Relaxed structures from a DFT study of Al on Ti's site next to Mg on Ti's site in TiO2 (P42/mnm)

They can include metastable forms, forms that only their symmetry keeps from distorting, and reference structures, such as a clean host or a free molecule. Many lattices were held, and may come from another functional. Learned potentials proposed many of the starting structures, and made any amorphous part.

A supercell with the defect (1 Al, 1 Mg, 96 O and 46 Ti atoms, net moment 1 μB), relaxed in HSE06:
144
Lattice="0 9.1924 8.8595 9.1924 0 -8.8595 0 9.1924 -8.8595" pbc="T T T"
O 7.731 7.701 -14.726
O 8.303 5.489 -13.258
Ti 6.956 6.953 -13.258
O 5.488 8.313 -13.28
Ti 7.004 11.359 -13.322
O 8.279 10.075 -13.222
O 7.792 7.784 -11.776
Ti 4.605 9.214 -11.81
O 5.987 10.606 -11.808
O 7.785 12.4 -11.821
Ti 9.129 13.758 -11.831
Ti 6.856 6.887 -10.356
O 8.29 5.474 -10.316
O 5.501 8.309 -10.342
O 3.694 10.089 -10.336
O 8.296 10.096 -10.312
Ti 6.894 11.456 -10.315
O 5.512 12.909 -10.336
O 8.286 14.739 -10.334
Al 0.342 9.25 -9.031
O 5.976 6.012 -8.856
O 3.232 7.777 -8.902
O 7.787 7.782 -8.851
Ti 4.556 9.169 -8.864
O 6.003 10.616 -8.858
O 7.789 12.401 -8.862
O 7.82 3.123 -8.808
Ti 9.159 13.864 -8.845
O 8.059 0.288 -7.795
O 0.998 8.344 -7.559
Ti 6.928 6.876 -7.461
Ti 6.645 2.472 -7.391
O 5.438 3.749 -7.384
O 3.684 5.511 -7.388
O 8.275 5.471 -7.387
Ti 2.221 7.029 -7.396
O 5.495 8.308 -7.381
O 3.702 10.087 -7.391
O 8.299 10.1 -7.371
Ti 6.878 11.553 -7.392
O 5.511 12.921 -7.382
O 8.285 14.731 -7.405
Ti 2.287 11.433 -7.343
Ti 6.735 15.967 -7.225
O 7.818 3.116 -5.964
Ti 9.188 9.254 -5.971
O 6.014 1.387 -5.935
O 3.172 3.207 -5.912
Ti 4.476 4.704 -5.877
O 5.981 6.015 -5.91
O 1.374 6.05 -5.91
O 3.187 7.806 -5.891
O 7.796 7.791 -5.931
Mg 0.072 9.053 -5.889
Ti 4.694 9.213 -5.915
O 1.412 10.631 -5.928
O 6 10.608 -5.905
O 3.202 12.375 -5.901
O 7.791 12.403 -5.896
Ti 4.493 13.767 -5.89
O 5.958 15.155 -5.827
Ti 6.921 6.916 -4.568
O 5.464 3.706 -4.458
O 8.282 5.481 -4.452
O 3.694 0.908 -4.432
O 0.903 3.719 -4.439
O 3.68 5.479 -4.407
Ti 2.334 6.994 -4.412
O 5.508 8.309 -4.437
O 3.703 10.09 -4.414
O 8.299 10.078 -4.435
Ti 2.295 11.424 -4.433
Ti 6.962 11.554 -4.424
O 0.879 12.891 -4.429
O 5.497 12.872 -4.422
O 3.69 14.664 -4.44
Ti 2.344 16.047 -4.415
O 0.951 8.25 -4.29
O 3.187 3.188 -2.955
Ti 4.628 4.427 -3.009
O 5.952 5.972 -3.016
O 7.765 7.767 -2.953
Ti 9.164 9.083 -3.042
Ti 0.05 9.168 -2.965
O 3.186 12.376 -2.953
O 1.404 15.184 -2.972
O 3.205 16.967 -2.975
Ti 0.026 4.664 -2.942
O 1.422 5.976 -2.914
O 3.235 7.769 -2.924
Ti 4.651 9.273 -2.938
O 1.4 10.605 -2.944
O 6.028 10.58 -2.931
O 7.805 12.366 -2.937
Ti 4.708 13.698 -2.918
O 5.992 15.182 -2.92
Ti 6.722 6.772 -1.661
Ti 2.266 2.3 -1.522
O 0.898 3.696 -1.464
Ti 2.388 6.835 -1.479
O 5.532 8.305 -1.455
O 3.708 10.082 -1.473
O 8.377 10.056 -1.46
Ti 2.259 11.573 -1.504
O 0.879 12.904 -1.486
O 3.688 14.674 -1.503
Ti 2.252 16.072 -1.516
O 0.924 17.457 -1.529
O 3.729 5.502 -1.449
O 0.9 8.308 -1.446
Ti 7.064 11.352 -1.441
O 5.479 12.912 -1.447
Ti 0.032 9.214 -0.054
Ti 4.496 13.884 -0.053
O 1.419 1.452 -0.006
O 3.221 3.211 -0.011
Ti 4.518 4.53 0
Ti 0.011 4.583 0.004
O 1.404 5.989 0.016
O 6.101 6.104 -0.013
O 3.191 7.794 0.012
Ti 4.536 9.189 -0.002
O 1.402 10.614 0.007
O 5.987 10.606 0.004
O 3.174 12.407 -0.001
O 1.405 15.187 -0.022
O 7.834 8.318 0.463
Ti 2.305 11.528 1.445
O 0.914 3.71 1.476
O 3.721 5.499 1.482
Ti 2.235 6.895 1.486
O 0.898 8.302 1.482
O 5.447 8.272 1.5
O 3.698 10.106 1.477
O 0.884 12.922 1.48
O 1.399 5.985 2.938
O 1.398 10.603 2.948
Ti 0.017 4.545 2.952
O 3.185 7.794 2.956
Ti 4.573 9.157 2.954
Ti 0.088 13.832 2.974
O 0.888 8.285 4.42
Ti 2.282 11.449 4.401
O 1.41 10.604 5.902
